{"formula": "MgV4O8", "sg": "Imm2", "case": "(110) surface", "xc": "the study of adsorption in HSE06+D4 (starting from r2SCAN's structures)", "energy of adsorption of OH from the D4-corrected HSE06 hybrid functional [eV]": 0.13}
{"formula": "iron orthotantalate (FeTaO4)", "sg": "#113", "case": "(001) slab, slab: large", "xc": "the study of adsorption in HSE06+D4 (starting from r2SCAN's structures)", "energy of adsorption of OH from the D4-corrected HSE06 hybrid functional [eV]": 1.27}
{"formula": "SrCu2O4(001) surface", "sg": "#88", "case": "slab: large", "xc": "the study of adsorption in HSE06+D4 (starting from r2SCAN's structures)", "energy of adsorption of OH from the D4-corrected HSE06 hybrid functional [eV]": 1.59}
{"formula": "A-lanthanum(III) oxide(01-11) surface", "case": "slab: large", "xc": "the study of adsorption in HSE06+D4 (starting from r2SCAN's structures)", "energy of adsorption of OH from the D4-corrected HSE06 hybrid functional [eV]": 1.13}